Calculated properties

Within HSE06, B in place of Ge at the interface of NiGe(101) on Ge(111) (1.79×10¹⁴ per cm²) (remark: the Fermi level reaches a band edge; a coarse k-mesh; an idealized interface; the same calculation in r2SCAN failed its lab check) is found to have a Schottky barrier height change for electrons relative to the clean interface of 0.28 eV.
WN (10-12) on tetragonal BaTiO3 (100) was studied in r²SCAN+rVV10 (remark: this method failed a lab check: work of separation), where its work of separation equals 2.99 J/m².
Within r²SCAN with hybrid band edges, a-In0.5Mg0.5O0.76N0.33/GaN (remark: a learned potential made the glass) is found to have a ΔE_v (hole barrier) of 0.397 eV.
Within r2SCAN, Tl-doped Cu at 650 K is found to have a Gibbs energy of GB segregation of -0.710 eV, a segregation energy at the most favorable site of -1.126 eV and a change in crystal volume due to one solute atom of 12.221 Å3.
N_Si at the TiSi(101)/Si(001) interface (1.69×10¹⁴ cm⁻²) was studied in r2SCAN (remark: another sort of site lies lower; a lone dopant may differ; an idealized interface; this method failed its lab check), where its segregation energy from bulk Si equals -1.64 eV, its dopant energy at the interface relative to that in bulk TiSi equals -0.42 eV, its partitioning energy (bulk TiSi minus bulk Si) equals -1.22 eV and its Schottky barrier height change for electrons relative to the clean interface equals 0.07 eV.
TiW (110) [bcc (110)] on rhombohedral LaAlO3 (10-14) was studied in r²SCAN+rVV10 (remark: this method failed a lab check: work of separation), where its work of separation equals 2.04 J/m².
Within r²SCAN with HSE06 band edges, a Ni3Cu/a-ZrO2 stack (remark: a learned potential made the glass; doubtful) is found to have a p-type barrier height of 3.618 eV.
Within r²SCAN+rVV10, CoAl(110) on BN(0001) (layered boron nitride structure) (remark: this method failed its lab check) is found to have a work of separation of 0.35 J/m², an effective work of adhesion min(W_sep, 2γ_metal) of 0.35 J/m² and a contact angle θ of 150 deg.
IrO2 (110) on SrNiF6 (11-20) was studied in r²SCAN+rVV10 with HSE06 band edges (remark: this method failed a lab check: a barrier's change between two metals on one substrate), where its n-type barrier height equals 0.56 eV and its p-type barrier height equals 3.28 eV.
the ZnP2 (001)/Sc2O3 (100) interface was studied in r²SCAN+rVV10 with HSE06 band edges, where its valence band discontinuity ΔE_v (positive if higher in ZnP2) equals 1.83 eV and its conduction band discontinuity ΔE_c (positive if higher in ZnP2) equals -1.73 eV.
Fd-3m C(110) on P42/mnm IrO2(100), which rearranged was studied in r²SCAN+rVV10 (remark: this method missed its lab check), where its film electronic permittivity (out-of-plane) equals 5.82.
Within r²SCAN with HSE06 band edges, V3Si/Si (110) is found to have an n-type barrier height of 0.41 eV and a p-type barrier height of 0.71 eV.
Within HSE06, Cl in an interstitial site at the interface between TiN(001) and the Si(001) substrate (1.35×10¹⁴ cm⁻²) (remark: the contact is strongly strained; a lone dopant may differ; an idealized interface; the same calculation in r2SCAN failed its lab check) is found to have a segregation energy from bulk Si of -3.42 eV, a dopant energy at the interface relative to that in bulk TiN of -10.29 eV and a partitioning energy (bulk TiN minus bulk Si) of 6.87 eV.
TaSi2 (0001) on RbYS2 (0001) was studied in r²SCAN+rVV10, where its shortest distance across the interface equals 3.49 Å and its interfacial dipole equals 2.36 eV.
the rhombohedral MoS2 (0001)/cubic CdSe (111)A interface was studied in r²SCAN+rVV10 with HSE06 band edges, where its valence band discontinuity ΔE_v (positive if higher in MoS2) equals -0.44 eV and its conduction band discontinuity ΔE_c (positive if higher in MoS2) equals -0.42 eV.
CoSi (110) on cubic ZnS (110) was studied in r²SCAN+rVV10 (remark: this method failed a lab check: work of separation), where its work of separation equals 0.90 J/m².